Computed values

Q: What does r²SCAN give for the (210) facet of (NH4)2NaInF6 (Fm-3m, #225)?
A: The surface energy is 0.38 J m-2.

Q: What does r²SCAN+rVV10 give for the (10-10) facet of BaCu2Al3 (P6/mmm, #191)?
A: The surface energy is 1.03 J m-2.